Formula  Symmetry  System  Functional  Remark  Result
trigonal BaSi2  P-3m1  -  DFT (PBEsol)  -  DOS near E_F (about ±0.2 eV) 0.377 states/eV per atom; average electron speed at the Fermi level 5.944 10⁵ m/s; Hill shear modulus 38.09 GPa; Hill Young's modulus E_H 93.47 GPa; elastic modulus C11 116.6 GPa; elastic modulus C12 37.74 GPa
Ni3Ga4  C2/m, No. 12  shear strain of +4.5% between the [010] and [100] directions  DFT (PBEsol)  -  DOS near E_F (about ±0.2 eV) 0.460 states/eV per atom; energy difference ΔE with respect to the unstrained lattice 2.981 meV per atom; τ 1.509 GPa
ordered Ta0.5Nb0.5Co2  F-43m, No. 216  -  DFT (PBEsol)  -  DOS near E_F (about ±0.2 eV) 1.509 states/eV per atom; spin polarisation in the vicinity of the Fermi level -7.76 %; maximum spin magnetic moment on a single atom 0.192 μB
Ta2WCrP4  P3m1, No. 156  -  DFT (r2SCAN)  -  DOS near E_F (about ±0.2 eV) 0.484 states/eV per atom
ZnAl2GeO6  P-6m2, No. 187  external pressure of 3 GPa  DFT-LDA  -  DOS near E_F (about ±0.2 eV) 0.079 states/eV per atom
WOS  Cmmm, No. 65  +2% [100] uniaxial strain  DFT (PBEsol)  -  DOS near E_F (about ±0.2 eV) 0.324 states/eV per atom; energy difference ΔE with respect to the unstrained lattice 7.059 meV per atom; uniaxial stress (tension positive) 8.283 GPa
LaGa3  Pm-3m  -  DFT (r2SCAN)  doubtful  DOS near E_F (about ±0.2 eV) 0.475 states/eV per atom
CsCl-type ZrCu  -  +0.75% biaxial strain parallel to (001)  DFT (r2SCAN)  -  DOS near E_F (about ±0.2 eV) 1.386 states/eV per atom; average electron speed at the Fermi level 2.914 10⁵ m/s; energy difference ΔE with respect to the unstrained lattice 0.223 meV per atom; avg. in-plane stress (+ = tension) 0.330 GPa